Computed values

DFT (PBEsol) run on rhombohedral ordered Mg₀.₅Zn₀.₅O [R3m] finished: formation energy = -2.08 eV per atom
DFT (PBE) run on MoAg [Pm-3m] finished: formation energy = 0.97 eV per atom
PBE+U run on orthorhombic intermetallic Ho₂GdAl₂ [Pnnm] finished: formation energy = -0.31 eV per atom
DFT (PBE) run on trigonal TiSi₅C₆ [P3m1] finished: formation energy = -0.21 eV per atom
DFT (PBEsol) run on zincblende CuO (remark: doubtful) finished: formation energy = -0.41 eV per atom [experiment: CuO (monoclinic, C2/c): formation enthalpy = -157.3 kJ/mol]
DFT (PBE) run on orthorhombic YScIn₂N₄ (yttrium scandium indium nitride) [Fmmm] finished: formation energy = -0.72 eV per atom
MACE-MPA-0 (machine-learned potential) run on CaBe2Ge2-type SrPt₂As₂ finished: formation energy = -0.77 eV per atom
DFT (PBEsol) run on orthorhombic BaCuO₂ (barium copper oxide) [Cmmm] finished: formation energy = -1.66 eV per atom
DFT-LDA run on Ge2Sb2Te5 [R3m] finished: formation energy = -0.08 eV per atom [experiment: Ge2Sb2Te5 (layered tetradymite-like, P-3m1): formation enthalpy = -96.16 kJ/mol (298 K, silver-saturated, extrapolated from 455-505 K, EMF of galvanic cells)]
DFT (PBE) run on tetragonal ZnGeHf₂P₄ [I4̄] finished: formation energy = -0.33 eV per atom
DFT-LDA run on CdSnBr4 [C2/m] finished: formation energy = -1.09 eV per atom
MACE-MPA-0 (machine-learned potential) run on Na2AgAl3O6 [C2/c] finished: formation energy = -2.40 eV per atom
revPBE run on orthorhombic Zr₃SiO₈ [Immm] finished: formation energy = -2.96 eV per atom
DFT (PBEsol) run on Sr3HfSn2S9 [Cmmm] finished: formation energy = -1.14 eV per atom
MACE-MPA-0 (machine-learned potential) run on monoclinic Zr₃GeSn₂ [Cm] finished: formation energy = -0.46 eV per atom
DFT (PBE) run on α-CsPbCl₃ finished: formation energy = -1.57 eV per atom